Within RPBE, a two-dimensional (2D) nanosheet of Br4CoNi (space group P2/m) (2 monolayers) is found to have a largest spin moment on one atom of 2.416 μB.

Bi substituting for Cd (site 3 of 3) in Cd3Hg2Te5 (space group Cm) (1 in 9) was studied in DFT-r2SCAN (remark: doubtful), where its net spin moment of the cell equals 0.111 μB and its largest spin moment on one atom equals 0.036 μB.

Within DFT-PBEsol, a substitutional Ge impurity at the Al site (GeAl) (next to 6 Al and 6 Ti) in Al3RuTi2 (space group I-4m2) (x_Ge = 16.7%) is found to have a density of states within about 0.4 eV of the Fermi level of 0.564 states/eV per atom.

Within DFT-PBE, BaCd2P2 (space group P-3m1) is found to have a formation energy of -0.6 eV per atom.